{"formula": "ordered Ba0.5Sr0.5Cu2", "sg": "P6/mmm", "xc": "DFT (PBEsol)", "C33 [GPa]": 64.50, "C44 [GPa]": 25.03, "orientationally averaged unscreened plasma frequency [eV]": 4.390, "bare in-plane plasma frequency ωp,ab [eV]": 4.849, "ħω_p,c [eV]": 3.284, "orientation-averaged ρλ product [10⁻¹⁶ Ω m²]": 16.43}
{"formula": "YLiO2", "sg": "R-3m", "xc": "DFT (r2SCAN)", "formation energy [eV/atom]": -3.1}